DFT results

[DFT-HSE06] FeN₈Na₄U₃ (C2/m): computed energy band gap = 1.8 eV
[r2SCAN+rVV10] CsYCuCl5 (C2/c): electron effective mass = 1.00 m0
[DFT-HSE06] Li4GeRuO6 (C2): computed energy band gap = 1.7 eV
[DFT-r2SCAN] CeNiZn2 (Cmcm): mean Bader charge on cerium atoms = 1.27 e, mean Bader charge on nickel atoms = -0.73 e, mean Bader charge on zinc atoms = -0.27 e
[DFT-r2SCAN] Be₃CoNi₂ (Cmmm): ε″ (interband, 3 eV) = 12, ε″ (interband, 5 eV) = 5.4
[DFT-r2SCAN] L12 hafnium trialuminide: absorption cross section per particle volume (C_abs/V) for a small sphere immersed in water, 400 to 700 nm = 16 μm²/μm³, absorption cross section per particle volume (C_abs/V) for a small sphere immersed in water, 700 to 1350 nm = 4.8 μm²/μm³
[r2SCAN+rVV10] beta-thallium(I) tellurite: bulk elastic modulus = 26 GPa
[r2SCAN+rVV10] As₂GaKRb₂ (Ibam): electron effective mass = 0.16 m0
[r2SCAN+rVV10] CsS₂Tb (R3̄m): electron effective mass in the ab plane = 0.44 m0, electron effective mass me* along the c direction = 0.57 m0
[DFT-r2SCAN] AgAu₄Ga₃Sr₂ (P4̄m2): g(EF) = 0.40 per eV per atom
[DFT-r2SCAN] CuLa₂S₅Sn (Cmc2₁): average Bader volume of La = 20.5 Å^3, average Bader volume of Cu = 13.1 Å^3, average Bader volume of Sn = 18.3 Å^3, average Bader volume of S = 25.0 Å^3
[r2SCAN+U] F₃Fe₂O (Imma): hole mass along the a-axis = 3.3 m0